Computed values

Formula; Space group; System; Functional; Remark; Net spin moment of the cell [μB]; Largest spin moment on one atom [μB]
PdRbCsCl₆; F-43m; neutral Cu interstitial defect (Cuᵢ), 36-atom supercell; LDA; doubtful: the moment doesn't fit the electron count, so bands are partly filled on this k-mesh; 0.745; 0.364
HgCd₃Te₄; R3m; Sb dopant on a Te site (Sb(Te)) (site 4 of 4), 1-in-16 replacement; PBEsol; doubtful; 0.471; 0.059